r2SCAN on r2SCAN+rVV10 geometries predicts that an F atom (bonded to W, and to Al of the surface; one of 2 alike) of intact adsorbed WF6 on clean amorphous Al₂O₃ surface (0.90 nm⁻² coverage) (remark: one small patch, and a learned potential made the glass; partly dissociated, with a bond stretched by over 18%; at best metastable, as a reacted form is lower) has a Bader charge of F (ground state) of -0.78 e, a Bader charge of F (with the core hole, counting its charge) of -0.02 e, an adsorbate's gain of Bader electrons with the core hole (which overstates the charge transfer) of 0.12 and a range of the initial-state F 1s shifts over the like atoms (highest less lowest) of 0.08 eV.

r2SCAN on r2SCAN+rVV10 geometries gives an F atom (bonded to 2 Hf of the surface) of reacted F2 (split into 2 × F (on Hf)) on (1̄11)-oriented monoclinic HfO₂ with a hydroxylated surface holding 2.3 terminal OH, 2.3 bridged OH and 2.3 H₂O per square nanometre (0.76 nm⁻² coverage) (remark: other products may be lower) a Bader charge of F (ground state) of -0.78 e, a Bader charge of F (with the core hole, counting its charge) of -0.03 e and an adsorbate's gain of Bader electrons with the core hole (which overstates the charge transfer) of 0.24.

r2SCAN on r2SCAN+rVV10 geometries predicts that an F atom (bonded to Xe; accepting an H bond from O) of intact adsorbed XeF2 on hydroxylated anatase TiO2(001), with 4.7 terminal OH per nm² (coverage 0.78 per nm²) (remark: the real surface's full reconstruction is left out; at best metastable, as a reacted form is lower; less sure, as electrons probably drifted into a level that the hole pulls down) has a Bader charge of F (with the core hole, counting its charge) of 0.02 e and an adsorbate's gain of Bader electrons with the core hole (which overstates the charge transfer) of 0.29.

r2SCAN on r2SCAN+rVV10 geometries predicts that an F atom (bonded to C; one of 6 alike) of intact adsorbed hexafluoroacetylacetone (enol) on bare Cu(100) slab (0.99 nm⁻² coverage) has a Bader charge of F (ground state) of -0.68 e, a Bader charge of F (with the core hole, counting its charge) of 0.03 e, an adsorbate's gain of Bader electrons with the core hole (which overstates the charge transfer) of 0.46 and a range of the initial-state F 1s shifts over the like atoms (highest less lowest) of 0.47 eV.

r2SCAN on r2SCAN+rVV10 geometries predicts that an F atom (bonded to N; one of 3 alike) of intact adsorbed NF3 on bare monoclinic ZrO2(-111) (coverage 0.75 per nm²) (remark: at best metastable, as a reacted form is lower; less sure, as electrons probably drifted into a level that the hole pulls down) has a Bader charge of F (with the core hole, counting its charge) of 0.20 e and an adsorbate's gain of Bader electrons with the core hole (which overstates the charge transfer) of 0.32.

r2SCAN on r2SCAN+rVV10 geometries predicts that an F atom (in a molecule with no bond to the surface; bonded to C; one of 8 alike) of intact adsorbed octafluorocyclobutane on clean amorphous InGaZnO₄ surface (0.86 nm⁻² coverage) (remark: one small patch, and a learned potential made the glass) has a Bader charge of F (ground state) of -0.65 e, a Bader charge of F (with the core hole, counting its charge) of 0.07 e, an adsorbate's gain of Bader electrons with the core hole (which overstates the charge transfer) of 0.07 and a range of the initial-state F 1s shifts over the like atoms (highest less lowest) of 0.38 eV.

DFT (r2SCAN) gives an excess fluorine atom in a-Ru₇₂B₂₈ (one cell, ground-state site, nearby Ru at 2.11, 2.13, 2.25 and 2.57 Å) (remark: a most stable site has a host atom moved to another place, and a lower one may have been missed; a learned potential made the glass) a Bader charge of F of -0.71 e, a rough partial volume of F of 9.3 Å³ and a largest displacement of a host atom (one of B) of 2.69 Å.

DFT (r2SCAN) gives an added F atom (bonded to 5 Ti at 2.12 to 2.54 Å; 2.4 Å into the electrode from the electrode's outer plane) at interstitial F (2.4 Å into the electrode from the electrode's outer plane) in a stack of (010)-oriented monoclinic ZrO₂ between two (001)-oriented TiN electrodes with O added at an areal density of 5.5 nm⁻² (remark: one small model of the interface; includes a wider rearrangement of the stack; atoms move off their sites) a Bader charge of F (ground state) of -0.86 e.